Calculated properties

When HfAuCuIn(110) surface in F-43m, no. 216 (4.6 Å thick) is calculated with r2SCAN, the surface energy is 1.16 J/m2.
When the point defect Bi_{Ge} (site 1 of 5) in Sn3Si5C3Ge5 in Pm, no. 6 (1/10 substitution) is calculated with PBEsol, the substitution energy is 1.82 eV.
When the (100) surface of GaAl2BN4 in I-4 (10.6 Å film) is calculated with PBEsol (remark: doubtful: a missing or small moment may come from starting with too little spin, or none), the surface energy is 4.73 J/m2.
We ran PBEsol on a neutral Co vacancy in Ti3CoPd2 in P4/mmm (24-atom cell) (remark: doubtful) and found that its net spin moment of the cell is 1.265 μB.